Calculated properties

Within r2SCAN, Al7N2P2Sb3 [#160] is found to have an energy of formation of -0.3 eV/atom.

AuIn [P21/m] was studied in LDA (remark: doubtful: it includes the strain energy of another functional's geometry), where its energy of formation equals -0.2 eV/atom. Experimentally, AuIn (phase not stated) has a formation enthalpy of -10.8 kcal/mol (298.15 K).

Within r2SCAN, ScTa3O9 [#62] is found to have an energy of formation of -3.2 eV/atom.

Within PBEsol, Sc6PBi5 [#12] is found to have an energy of formation of -0.8 eV/atom.

MgNi2O4 [Fd-3m] was studied in PBEsol, where its energy of formation equals -1.3 eV/atom.

Within LDA, K2PdO2 [#36] (remark: doubtful: it includes the strain energy of another functional's geometry) is found to have an energy of formation of -1.3 eV/atom.

Within LDA, ordered ScZrSe1.5S1.5 [#6] (remark: doubtful: it includes the strain energy of another functional's geometry) is found to have an energy of formation of -1.7 eV/atom.

Within MACE-MPA-0 (machine-learned potential), WNb2Cr2N5 [#44] is found to have an energy of formation of -0.5 eV/atom.

Sr3N2 [#164] was studied in PBEsol, where its energy of formation equals -0.6 eV/atom. Measurements on Sr3N2 (phase not stated) find a formation enthalpy of -93.4 kcal/mol (298 K).

Within MACE-MPA-0 (machine-learned potential), Pt3CuNi4 [#25] is found to have an energy of formation of 0.0 eV/atom.

Within MACE-MPA-0 (machine-learned potential), Sr2PdLiAs2 [#59] is found to have an energy of formation of -1.0 eV/atom.

Within PBEsol, MnGe2SSe2 [Imm2] is found to have an energy of formation of -0.3 eV/atom.

Within PBEsol, ordered Hg0.6Zn0.4S [#8] is found to have an energy of formation of -0.4 eV/atom.

ordered AgIn0.5Ga0.5Te2 [#121] was studied in SCAN+rVV10, where its energy of formation equals -0.2 eV/atom.

FeSi-type CoSi was studied in LDA, where its energy of formation equals -0.8 eV/atom. In experiments on it, the formation enthalpy is -24 kcal/mol, or -0.52 eV/atom (FeSi type).

HgZnSe2 [Pmc21] was studied in HSE06, where its energy of formation equals -0.6 eV/atom.

Within vdW-DF-C09, LiNbSe3 [R-3] is found to have an energy of formation of -0.9 eV/atom.

C5H4N2Se2 [#11] was studied in PET-MAD-S 1.6+D3(BJ) (machine-learned potential), where its energy of formation equals 0.1 eV/atom.

Within SOGGA, CoPt4Fe3 [#139] (remark: not the ground state; doubtful) is found to have an energy of formation of -0.1 eV/atom.

Within PBEsol, Na2PtO3 [#12] is found to have an energy of formation of -1.2 eV/atom.

Within r2SCAN+rVV10, CrGeO3 [#51] (in the ferromagnetic phase) is found to have an energy of formation of -1.8 eV/atom.

SrLuFe2O5 [#123] was studied in WC (remark: doubtful: it includes the strain energy of another functional's geometry), where its energy of formation equals -2.2 eV/atom.

Within r2SCAN, Ca3SnNb2O9 [#164] is found to have an energy of formation of -2.7 eV/atom.

GaBi [#10] was studied in r2SCAN, where its energy of formation equals 0.2 eV/atom.

La5Cu4Al [#123] was studied in OFR2 (remark: doubtful: it includes the strain energy of another functional's geometry), where its energy of formation equals -0.2 eV/atom.

Within PBEsol, Pb2Te3 [#15] is found to have an energy of formation of -0.2 eV/atom.

Within revTPSS, Mn2Pd12BiSb [I4/mmm] (spins ferromagnetic) (remark: doubtful: it includes the strain energy of another functional's geometry) is found to have an energy of formation of -0.3 eV/atom.

ZrNbSi2Sb2 [#99] was studied in MS-PBEl, where its energy of formation equals -0.5 eV/atom.

Nb5MoMn4 [#123] was studied in PET-OMat-S (machine-learned potential), where its energy of formation equals -0.1 eV/atom.

Within r2SCAN, LiAg2Cl3 [Cmmm] is found to have an energy of formation of -1.1 eV/atom.

Within r2SCAN, HfVO4 [P4/nmm] is found to have an energy of formation of -3.0 eV/atom.

Within OFR2, HfPo [P63/mmc] is found to have an energy of formation of -0.2 eV/atom.